Computed values

With HSE06, we obtain for K2S [Amm2] a computed least direct gap of 3.24 eV.

Calculations on rhombohedral CdTl2O2 [R-3m] with HSEsol yield a computed least direct gap of 2.05 eV, a density of 9.39 g/cm³ and an energy above competing phases of 22 meV/atom.

Calculations on VSiO3 [C2/c] with HSE06 yield a computed least direct gap of 3.49 eV.

Calculations on orthorhombic Sn2MnO5 [Cmcm] with HSE06 yield a computed least direct gap of 1.56 eV, a density of 5.77 g/cm³ and an energy above competing phases of 48 meV/atom.

Calculations on orthorhombic Sr3Li2B26 [Cmmm] with r²SCANh yield a computed least direct gap of 0.98 eV, a computed band gap with spin-orbit coupling of 0.90 eV, a density of 3.07 g/cm³ and an energy above competing phases of 44 meV/atom.

With r2SCAN, we obtain for hexagonal VAlN2 [P63/mmc] a computed least direct gap of 1.19 eV.

Calculations on tetragonal MgC2 [P42/mnm] with r2SCAN yield a computed least direct gap of 3.27 eV.

With HSE06, we obtain for triclinic V2SnBr6 [P-1] a computed least direct gap of 2.75 eV.

Calculations on orthorhombic BaGeN2 [Cmce] with HSE06 yield a computed least direct gap of 3.47 eV and a computed band gap with spin-orbit coupling of 3.47 eV.

With HSE06, we obtain for orthorhombic SnInMgAs3 [Imm2] a computed least direct gap of 0.50 eV and a computed band gap with spin-orbit coupling of 0.43 eV.

Calculations on Hg10GeTcSe4S8 [Pc] with HSE06 yield a computed least direct gap of 0.91 eV.

With HSE06, we obtain for Ba5Ti3O10(O2) [P4/nmm] a computed least direct gap of 3.29 eV.